Simulation summary

Compound & Symmetry & Case & Method & Remark & Result \\
\hline
LiLaAu2Zn2 & C2/m, #12 & - & r²SCAN+SOC & - & N(E) within ~0.4 eV of EF 0.497 states/eV per atom \\
HfNiSi & R-3m, #166 & (10-11)-oriented surface, 10.5 Å thick & hybrid DFT (HSE06) & doubtful: it includes the strain energy of another functional's geometry & γ_surf 2.1 J/m² \\
Li2MgCoN2 & R3m & - & PBEsol+SOC & not the ground state & magnetic moment per atom 0.4 μB per atom \\
La3Al4Si6 & P-3m1, #164 & neutral vacant La site (12-fold site), supercell size: 52 atoms & r²SCAN-L & - & N(E) within ~0.4 eV of EF 0.325 states/eV per atom \\
Sr2Au2Al & Fdd2, #43 & - & hybrid DFT (HSE06) & - & calculated band gap Eg 0.0 eV \\
α-NaVO3 & - & N-on-O substitution (2-fold site), 1 out of 24 & vdW-DF2 & - & cell spin magnetic moment 1 Bohr magnetons; largest atomic spin magnetic moment 0.666 Bohr magnetons \\
K5AuP2 & P6_3/mmc, #194 & - & B3LYP & - & calculated maximum gap around the Fermi energy 1.577 eV; calculated energy separation between the highest filled and lowest empty states 1.577 eV \\
LaAuS2 & Pc & neutral S vacancy (next to 2 Au), 32-atom cell, from the pure elements & AM05 & doubtful: it includes the strain energy of another functional's geometry & defect formation energy 2.2 eV \\
B5N2P2As & I-4m2 & - & hybrid DFT (HSE06) & - & calculated maximum gap around the Fermi energy 1.062 eV; calculated energy separation between the highest filled and lowest empty states 1.062 eV \\
AgCd2GaS4 & I-42m & (100) surface, 8.6 Å film & DFT (PBEsol) & - & γ_surf 0.7 J/m² \\
CaLaNiCu & Amm2, #38 & (010)-oriented surface, 3.9 Å thick & DFT (r2SCAN) & - & electron work function 2.7 eV \\
Pt3S2Se4 & - & Cl-on-Se substitution (site 1 of 2) in a sheet, 1 out of 12 & DFT-LDA & doubtful: it includes the strain energy of another functional's geometry & substitution energy 0.3 eV \\
Nb3Au & P4/mmm & (110) surface, 7.1 Å film & optB88-vdW & doubtful: it includes the strain energy of another functional's geometry & γ_surf 2.2 J/m² \\
NbRh2Zn & I4/mmm, #139 & (100)-oriented surface, 4.0 Å thick & DFT (r2SCAN) & - & N(E) within ~0.2 eV of EF 0.956 states/eV per atom \\
V5Se4 & I4/m, #87 & Lu-on-vanadium substitution (12-fold site), 1 out of 15 & MS1 & doubtful: it includes the strain energy of another functional's geometry & substitution energy 1.2 eV \\
BaSrCa2Sb2O & I4mm, #107 & - & DFT (PBEsol) & - & E_form -1.7 eV per atom \\
VNi3 & - & (10-10) surface slab, approximately 8 Å thick, with Cu on the outermost Ni sites & HSEsol & - & calculated band gap Eg 0.0 eV \\
Sb2Se2Te & R-3m, #166 & Pt-on-Sb substitution, 1 out of 26 & r²SCAN+D3(BJ) & - & cell spin magnetic moment 1 Bohr magnetons; largest atomic spin magnetic moment 0.297 Bohr magnetons \\
Fe7Ni3 & - & (100) surface slab, ~13 Å thick ({110} of the parent cubic lattice), outermost Fe replaced by Mn & DFT (r2SCAN) & - & magnetic moment per atom 2.3 μB per atom \\
PdPtGe & P3m1 & - & hybrid DFT (HSE06) & - & calculated band gap Eg 0.0 eV \\
NbWMo2 & Immm, #71 & - & PET-OMAD-S (machine-learned potential) & - & E_form 0.0 eV per atom \\
Ca3InN3 & P6_3/m, #176 & neutral vacant In site, supercell size: 28 atoms & DFT (r2SCAN) & - & cell spin magnetic moment 3 Bohr magnetons \\
Pb2Ge8SeS3Te6 & Cm, #8 & - & DFT (r2SCAN) & - & directional harmonic mean hole mass ⟨1/mh*⟩⁻¹ 0.339 m_e; energy relative to the composition-weighted average of PbGe4S2Te3 and PbGe4Se2Te3 in their Cm forms 0.536 meV per atom \\
In2Al2PAs3 & P3m1, #156 & (11-20)-oriented surface, 4.1 Å thick & DFT (r2SCAN) & - & valence band maximum below the vacuum level 5.8 eV \\